DFT results

PtSnTe (#29), electron transport
functional: HSE06 + spin-orbit coupling
thermoelectric power at 600 K and a carrier density of 1e+18 cm⁻³: 87 uV/K
thermoelectric power at 600 K and a carrier density of 1e+19 cm⁻³: -68 uV/K
thermoelectric power at 600 K and a carrier density of 1e+20 cm⁻³: -142 uV/K
thermoelectric power at 600 K and a carrier density of 1e+21 cm⁻³: -61 uV/K

Li6MoN4 (#137), p-type carriers
functional: r²SCAN + spin-orbit coupling
thermoelectric power at 600 K and a carrier density of 1e+18 cm⁻³: 735 uV/K
thermoelectric power at 600 K and a carrier density of 1e+19 cm⁻³: 537 uV/K
thermoelectric power at 600 K and a carrier density of 1e+20 cm⁻³: 343 uV/K
thermoelectric power at 600 K and a carrier density of 1e+21 cm⁻³: 170 uV/K

LaPS (#62), p-type carriers
functional: r²SCAN + spin-orbit coupling
remark: The undoped crystal's own electrons and holes change the coefficient by 10 μV/K or more up to 10¹⁹ per cm³ at 600 K and up to 10²⁰ at 900 K, and the second set's often at heavier doping and lower temperature too. Those values, of which some even have their sign reversed, hang on the gap, and on giving electrons and holes the same relaxation time. r2SCAN usually makes a gap too narrow. HSE06 gives these bands a gap of 0.73 eV
thermoelectric power at 600 K and a carrier density of 1e+18 cm⁻³: -145 uV/K
thermoelectric power at 600 K and a carrier density of 1e+19 cm⁻³: 462 uV/K
thermoelectric power at 600 K and a carrier density of 1e+20 cm⁻³: 315 uV/K
thermoelectric power at 600 K and a carrier density of 1e+21 cm⁻³: 126 uV/K

Y2Se2S (#63), electron transport
functional: HSE06 + spin-orbit coupling
thermoelectric power at 600 K and a carrier density of 1e+18 cm⁻³: -510 uV/K
thermoelectric power at 600 K and a carrier density of 1e+19 cm⁻³: -314 uV/K
thermoelectric power at 600 K and a carrier density of 1e+20 cm⁻³: -136 uV/K

Ba(OH)2·3H2O (#62), p-type carriers
functional: r²SCAN + spin-orbit coupling
remark: The holes are so heavy that they may hop rather than move in bands, which the calculation assumes
thermoelectric power at 600 K and a carrier density of 1e+18 cm⁻³: 826 uV/K
thermoelectric power at 600 K and a carrier density of 1e+19 cm⁻³: 628 uV/K
thermoelectric power at 600 K and a carrier density of 1e+20 cm⁻³: 430 uV/K
thermoelectric power at 600 K and a carrier density of 1e+21 cm⁻³: 232 uV/K

β-HBO2, p-type carriers
functional: r²SCAN + spin-orbit coupling
remark: The holes are so heavy that they may hop rather than move in bands, which the calculation assumes
thermoelectric power at 600 K and a carrier density of 1e+18 cm⁻³: 840 uV/K
thermoelectric power at 600 K and a carrier density of 1e+19 cm⁻³: 642 uV/K
thermoelectric power at 600 K and a carrier density of 1e+20 cm⁻³: 444 uV/K
thermoelectric power at 600 K and a carrier density of 1e+21 cm⁻³: 246 uV/K

BaAl2O(BO3)2 (#155), p-type carriers
functional: r²SCAN + spin-orbit coupling
remark: The holes are so heavy that they may hop rather than move in bands, which the calculation assumes
thermoelectric power at 600 K and a carrier density of 1e+18 cm⁻³: 843 uV/K
thermoelectric power at 600 K and a carrier density of 1e+19 cm⁻³: 644 uV/K
thermoelectric power at 600 K and a carrier density of 1e+20 cm⁻³: 446 uV/K
thermoelectric power at 600 K and a carrier density of 1e+21 cm⁻³: 246 uV/K

Ho2O2Se (#164), p-type carriers
functional: HSE
thermoelectric power at 600 K and a carrier density of 1e+18 cm⁻³: 654 uV/K
thermoelectric power at 600 K and a carrier density of 1e+19 cm⁻³: 456 uV/K
thermoelectric power at 600 K and a carrier density of 1e+20 cm⁻³: 261 uV/K
thermoelectric power at 600 K and a carrier density of 1e+21 cm⁻³: 84 uV/K

Sr2GaTaO6 (#87), electron transport
functional: r²SCAN + spin-orbit coupling
thermoelectric power at 600 K and a carrier density of 1e+18 cm⁻³: -724 uV/K
thermoelectric power at 600 K and a carrier density of 1e+19 cm⁻³: -527 uV/K
thermoelectric power at 600 K and a carrier density of 1e+20 cm⁻³: -333 uV/K
thermoelectric power at 600 K and a carrier density of 1e+21 cm⁻³: -165 uV/K

CaIr2B2 (Fddd), electrons
functional: r²SCAN + spin-orbit coupling
remark: The undoped crystal's own electrons and holes change the coefficient by 10 μV/K or more up to 10²¹ per cm³ at 300 K, up to 10²¹ at 600 K and up to 10²¹ at 900 K, and the second set's often at heavier doping and lower temperature too. Those values, of which some even have their sign reversed, hang on the overlap, and on giving electrons and holes the same relaxation time. r2SCAN can close a real gap. HSE06 gives these bands no gap
thermoelectric power at 600 K and a carrier density of 1e+18 cm⁻³: 23 uV/K
thermoelectric power at 600 K and a carrier density of 1e+19 cm⁻³: 23 uV/K
thermoelectric power at 600 K and a carrier density of 1e+20 cm⁻³: 22 uV/K
thermoelectric power at 600 K and a carrier density of 1e+21 cm⁻³: 13 uV/K

Li3TaO4 (#13), electron transport
functional: HSE06 + spin-orbit coupling
thermoelectric power at 600 K and a carrier density of 1e+18 cm⁻³: -722 uV/K
thermoelectric power at 600 K and a carrier density of 1e+19 cm⁻³: -525 uV/K
thermoelectric power at 600 K and a carrier density of 1e+20 cm⁻³: -331 uV/K
thermoelectric power at 600 K and a carrier density of 1e+21 cm⁻³: -157 uV/K

Sr2ZnO3 (#62), electron transport
functional: r²SCAN + spin-orbit coupling
thermoelectric power at 600 K and a carrier density of 1e+18 cm⁻³: -448 uV/K
thermoelectric power at 600 K and a carrier density of 1e+19 cm⁻³: -255 uV/K
thermoelectric power at 600 K and a carrier density of 1e+20 cm⁻³: -95 uV/K

HfZr2Pd4Sb4 (#121), p-type carriers
functional: HSE06 + spin-orbit coupling
thermoelectric power at 600 K and a carrier density of 1e+18 cm⁻³: 654 uV/K
thermoelectric power at 600 K and a carrier density of 1e+19 cm⁻³: 459 uV/K
thermoelectric power at 600 K and a carrier density of 1e+20 cm⁻³: 273 uV/K
thermoelectric power at 600 K and a carrier density of 1e+21 cm⁻³: 112 uV/K

KNO2 (#8), electron transport
functional: r²SCAN + spin-orbit coupling
remark: The electrons are so heavy that they may hop rather than move in bands, which the calculation assumes
thermoelectric power at 600 K and a carrier density of 1e+18 cm⁻³: -849 uV/K
thermoelectric power at 600 K and a carrier density of 1e+19 cm⁻³: -651 uV/K
thermoelectric power at 600 K and a carrier density of 1e+20 cm⁻³: -452 uV/K
thermoelectric power at 600 K and a carrier density of 1e+21 cm⁻³: -252 uV/K

MgBe2As2 (#164), p-type carriers
functional: r²SCAN + spin-orbit coupling
remark: The undoped crystal's own electrons and holes change the coefficient by 10 μV/K or more up to 10¹⁸ per cm³ at 900 K, and the second set's often at heavier doping and lower temperature too. Those values hang on the gap, and on giving electrons and holes the same relaxation time. r2SCAN usually makes a gap too narrow. HSE06 gives these bands a gap of 0.84 eV
thermoelectric power at 600 K and a carrier density of 1e+18 cm⁻³: 516 uV/K
thermoelectric power at 600 K and a carrier density of 1e+19 cm⁻³: 324 uV/K
thermoelectric power at 600 K and a carrier density of 1e+20 cm⁻³: 167 uV/K
thermoelectric power at 600 K and a carrier density of 1e+21 cm⁻³: 64 uV/K

Sr2Cu2O5 (#55), p-type carriers
functional: r²SCAN + spin-orbit coupling
remark: The undoped crystal's own electrons and holes change the coefficient by 10 μV/K or more up to 10²¹ per cm³ at 300 K, up to 10²¹ at 600 K and up to 10²¹ at 900 K, and the second set's often at heavier doping and lower temperature too. Those values, of which some even have their sign reversed, hang on the overlap, and on giving electrons and holes the same relaxation time. r2SCAN can close a real gap. HSE06 gives these bands a gap of 0.29 eV
thermoelectric power at 600 K and a carrier density of 1e+18 cm⁻³: -26 uV/K
thermoelectric power at 600 K and a carrier density of 1e+19 cm⁻³: -26 uV/K
thermoelectric power at 600 K and a carrier density of 1e+20 cm⁻³: -25 uV/K
thermoelectric power at 600 K and a carrier density of 1e+21 cm⁻³: -11 uV/K

RbNbO3 (#2), p-type carriers
functional: HSE06 + spin-orbit coupling
thermoelectric power at 600 K and a carrier density of 1e+18 cm⁻³: 733 uV/K
thermoelectric power at 600 K and a carrier density of 1e+19 cm⁻³: 534 uV/K
thermoelectric power at 600 K and a carrier density of 1e+20 cm⁻³: 335 uV/K
thermoelectric power at 600 K and a carrier density of 1e+21 cm⁻³: 133 uV/K

La4N2Se3 (#15), p-type carriers
functional: HSE06 + spin-orbit coupling
thermoelectric power at 600 K and a carrier density of 1e+18 cm⁻³: 734 uV/K
thermoelectric power at 600 K and a carrier density of 1e+19 cm⁻³: 535 uV/K
thermoelectric power at 600 K and a carrier density of 1e+20 cm⁻³: 338 uV/K
thermoelectric power at 600 K and a carrier density of 1e+21 cm⁻³: 146 uV/K

Y5ScN6 (C2/m), holes
functional: r²SCAN + spin-orbit coupling
remark: The undoped crystal's own electrons and holes change the coefficient by 10 μV/K or more up to 10¹⁸ per cm³ at 600 K and up to 10¹⁹ at 900 K, and the second set's often at heavier doping and lower temperature too. Those values, of which some even have their sign reversed, hang on the gap, and on giving electrons and holes the same relaxation time. r2SCAN usually makes a gap too narrow. HSE06 gives these bands a gap of 1.05 eV
thermoelectric power at 600 K and a carrier density of 1e+18 cm⁻³: 363 uV/K
thermoelectric power at 600 K and a carrier density of 1e+19 cm⁻³: 416 uV/K
thermoelectric power at 600 K and a carrier density of 1e+20 cm⁻³: 231 uV/K
thermoelectric power at 600 K and a carrier density of 1e+21 cm⁻³: 90 uV/K

Zr(PO4)F (#15), p-type carriers
functional: HSE06 + spin-orbit coupling
remark: The holes are so heavy that they may hop rather than move in bands, which the calculation assumes
thermoelectric power at 600 K and a carrier density of 1e+18 cm⁻³: 836 uV/K
thermoelectric power at 600 K and a carrier density of 1e+19 cm⁻³: 638 uV/K
thermoelectric power at 600 K and a carrier density of 1e+20 cm⁻³: 439 uV/K
thermoelectric power at 600 K and a carrier density of 1e+21 cm⁻³: 241 uV/K

ZnInGaTeSe3 (#1), p-type carriers
functional: r²SCAN + spin-orbit coupling
thermoelectric power at 600 K and a carrier density of 1e+18 cm⁻³: 589 uV/K
thermoelectric power at 600 K and a carrier density of 1e+19 cm⁻³: 393 uV/K
thermoelectric power at 600 K and a carrier density of 1e+20 cm⁻³: 219 uV/K
thermoelectric power at 600 K and a carrier density of 1e+21 cm⁻³: 100 uV/K

Sr4PdTi3O12 (#2), electron transport
functional: r²SCAN + spin-orbit coupling
remark: The undoped crystal's own electrons and holes change the coefficient by 10 μV/K or more up to 10¹⁸ per cm³ at 900 K, and the second set's often at heavier doping and lower temperature too. Those values hang on the gap, and on giving electrons and holes the same relaxation time. r2SCAN usually makes a gap too narrow. HSE06 gives these bands a gap of 2.25 eV
thermoelectric power at 600 K and a carrier density of 1e+18 cm⁻³: -542 uV/K
thermoelectric power at 600 K and a carrier density of 1e+19 cm⁻³: -344 uV/K
thermoelectric power at 600 K and a carrier density of 1e+20 cm⁻³: -154 uV/K
thermoelectric power at 600 K and a carrier density of 1e+21 cm⁻³: -66 uV/K

Mg2TeS (#160), p-type carriers
functional: HSE06 + spin-orbit coupling
thermoelectric power at 600 K and a carrier density of 1e+18 cm⁻³: 562 uV/K
thermoelectric power at 600 K and a carrier density of 1e+19 cm⁻³: 364 uV/K
thermoelectric power at 600 K and a carrier density of 1e+20 cm⁻³: 170 uV/K
thermoelectric power at 600 K and a carrier density of 1e+21 cm⁻³: 39 uV/K

SrYAl3O7 (#35), electron transport
functional: HSE06 + spin-orbit coupling
thermoelectric power at 600 K and a carrier density of 1e+18 cm⁻³: -483 uV/K
thermoelectric power at 600 K and a carrier density of 1e+19 cm⁻³: -288 uV/K
thermoelectric power at 600 K and a carrier density of 1e+20 cm⁻³: -116 uV/K

Sb2Te5 (C2/m), holes
functional: r²SCAN + spin-orbit coupling
remark: The undoped crystal's own electrons and holes change the coefficient by 10 μV/K or more up to 10¹⁹ per cm³ at 600 K and up to 10¹⁹ at 900 K, and the second set's often at heavier doping and lower temperature too. Those values, of which some even have their sign reversed, hang on the gap, and on giving electrons and holes the same relaxation time. r2SCAN usually makes a gap too narrow. HSE06 gives these bands a gap of 0.49 eV
thermoelectric power at 600 K and a carrier density of 1e+18 cm⁻³: 13 uV/K
thermoelectric power at 600 K and a carrier density of 1e+19 cm⁻³: 297 uV/K
thermoelectric power at 600 K and a carrier density of 1e+20 cm⁻³: 155 uV/K
thermoelectric power at 600 K and a carrier density of 1e+21 cm⁻³: 43 uV/K

BaSrAg2Se2F2 (#99), p-type carriers
functional: HSE06 + spin-orbit coupling
thermoelectric power at 600 K and a carrier density of 1e+18 cm⁻³: 620 uV/K
thermoelectric power at 600 K and a carrier density of 1e+19 cm⁻³: 423 uV/K
thermoelectric power at 600 K and a carrier density of 1e+20 cm⁻³: 234 uV/K
thermoelectric power at 600 K and a carrier density of 1e+21 cm⁻³: 96 uV/K

La2CuS4 (#14), p-type carriers
functional: r²SCAN + spin-orbit coupling
thermoelectric power at 600 K and a carrier density of 1e+18 cm⁻³: 659 uV/K
thermoelectric power at 600 K and a carrier density of 1e+19 cm⁻³: 461 uV/K
thermoelectric power at 600 K and a carrier density of 1e+20 cm⁻³: 264 uV/K
thermoelectric power at 600 K and a carrier density of 1e+21 cm⁻³: 84 uV/K

TlBa2(OH)7 (#15), electron transport
functional: r²SCAN + spin-orbit coupling
thermoelectric power at 600 K and a carrier density of 1e+18 cm⁻³: -503 uV/K
thermoelectric power at 600 K and a carrier density of 1e+19 cm⁻³: -307 uV/K
thermoelectric power at 600 K and a carrier density of 1e+20 cm⁻³: -133 uV/K

BiCuS (P1), electrons
functional: r²SCAN + spin-orbit coupling
remark: The undoped crystal's own electrons and holes change the coefficient by 10 μV/K or more up to 10²⁰ per cm³ at 300 K, up to 10²¹ at 600 K and up to 10²¹ at 900 K, and the second set's often at heavier doping and lower temperature too. Those values, of which some even have their sign reversed, hang on the overlap, and on giving electrons and holes the same relaxation time. r2SCAN can close a real gap. HSE06 gives these bands no gap
thermoelectric power at 600 K and a carrier density of 1e+18 cm⁻³: 2 uV/K
thermoelectric power at 600 K and a carrier density of 1e+19 cm⁻³: 1 uV/K
thermoelectric power at 600 K and a carrier density of 1e+20 cm⁻³: -2 uV/K
thermoelectric power at 600 K and a carrier density of 1e+21 cm⁻³: -35 uV/K

AgSnF5 (#15), p-type carriers
functional: HSE06 + spin-orbit coupling
remark: The holes are so heavy that they may hop rather than move in bands, which the calculation assumes
thermoelectric power at 600 K and a carrier density of 1e+18 cm⁻³: 841 uV/K
thermoelectric power at 600 K and a carrier density of 1e+19 cm⁻³: 643 uV/K
thermoelectric power at 600 K and a carrier density of 1e+20 cm⁻³: 445 uV/K
thermoelectric power at 600 K and a carrier density of 1e+21 cm⁻³: 246 uV/K

Ca3MgO4 (#47), p-type carriers
functional: HSE06 + spin-orbit coupling
thermoelectric power at 600 K and a carrier density of 1e+18 cm⁻³: 743 uV/K
thermoelectric power at 600 K and a carrier density of 1e+19 cm⁻³: 545 uV/K
thermoelectric power at 600 K and a carrier density of 1e+20 cm⁻³: 349 uV/K
thermoelectric power at 600 K and a carrier density of 1e+21 cm⁻³: 170 uV/K

Ba2BiVO6 (#36), electron transport
functional: r²SCAN + spin-orbit coupling
thermoelectric power at 600 K and a carrier density of 1e+18 cm⁻³: -653 uV/K
thermoelectric power at 600 K and a carrier density of 1e+19 cm⁻³: -455 uV/K
thermoelectric power at 600 K and a carrier density of 1e+20 cm⁻³: -256 uV/K
thermoelectric power at 600 K and a carrier density of 1e+21 cm⁻³: -52 uV/K